First-principles data

[PET-OMat-S (machine-learned potential)] FeMnSr2O6 (space group No. 225): K_0 = 123 GPa
[DFT (PBE)] HfMoN2 (space group P-6m2): K_0 = 289 GPa
[SevenNet-0+D3(BJ) (machine-learned potential)] ordered AlTe0.25Se0.25S0.5 (space group No. 156): K_0 = 26 GPa
[DFT (PBEsol)] B2 AlIr: K_0 = 250 GPa